Calculated properties

Within PBEsol ΔSCF on r2SCAN+rVV10 geometries, a Si atom (in SiH3; bonded to 3 H, and to Si of the surface) of reacted SiH3(NMe2) (split into SiH3 (on Si) and C2H6N (on Si)) on bare Si(100) slab with p(2×2) dimer buckling (coverage 0.85 per nm²) (remark: its lab check passed, but had no case like this; other products may be lower) is found to have a core-level Si 2p3/2 binding energy (from the vacuum level of the adsorbate-free surface, calibrated to one measured line) of 104.96 eV and a core-level Si 2p3/2 binding-energy shift (relative to the substrate's own line) of 0.62 eV.
A Si atom (in C4H12NSi; bonded to N and 2 C, and to O of the surface) of the adsorbed product of the step O-H* + SiMe2(NMe2)2 → O-SiMe2(NMe2)* + HNMe2 on a-SiO₂ (4.1 OH/nm²) (coverage 0.69 per nm²) was studied in r2SCAN ΔSCF on r2SCAN+rVV10 geometries (remark: its lab check passed, but had no case like this; one small patch, and a learned potential made the glass; the surface is metastable, as it has a lower form; the product may have lower forms), where its core-level Si 2p3/2 binding energy (from the vacuum level of the adsorbate-free surface, calibrated to one measured line) equals 107.15 eV, its core-level Si 2p3/2 binding-energy shift (relative to the substrate's own line) equals -1.71 eV, its initial-state part of the Si 2p3/2 shift (relative to the substrate's own line) equals -1.53 eV and its final-state (screening) part of the Si 2p3/2 shift (relative to the substrate's own line) equals -0.18 eV.